Within HSE06, CrSc2SbO8 (Cmmm, No. 65) is found to have a sizes of the largest moments within atomic spheres (Cr) of 1.04 μB and a sizes of the largest moments within atomic spheres (O) of 0.12 μB.
Within r2SCAN, In2Ir3Zr2 (R-3m, No. 166) is found to have a nearest neighbours (Zr–Ir) of 2.73 Å and a nearest neighbours (Ir–In) of 2.77 Å.
Pd2Au (C2/c) was studied in r2SCAN, where its calculated band gap equals 0.0 eV.
Within r²SCAN shifted to the HSE06 gap, ScGa2AlO6 (C2/c) is found to have a refractive index at 589 nm (nearly perpendicular to the bc plane) of 1.84, a refractive index at 589 nm (along b) of 1.89 and a refractive index at 589 nm (at 4° from c) of 1.89.
Pt6Y2B (R-3m, No. 166) was studied in r2SCAN, where its colour CIELAB (L*) equals 81, its colour CIELAB (a*) equals -1, its colour CIELAB (b*) equals -1 and its colour CIELAB (C*) equals 1.
Within r2SCAN, Au2SrGe (Cmcm, No. 63) is found to have a resistivity times mean free path along worst axis of 41.4 ×10⁻¹⁶ Ω m².
Within r²SCAN+rVV10, Na2Pb3NpS6 (C2/m) is found to have an electron density of states mass of 5.4 m_e, an effective density of conduction states at 300 K of 3.1e+20 per cm³, a distance to the next conduction band of its spin of 0.00 eV, a hole mass of 1.4 m_e, a hole density of states mass of 1.6 m_e and an effective density of valence states at 300 K of 5e+19 per cm³.
Within r2SCAN, Mo4Ta5Ti (P4/mmm, No. 123) is found to have a sizes of spin moments (with spin-orbit coupling, Ti) of 0.37 μB.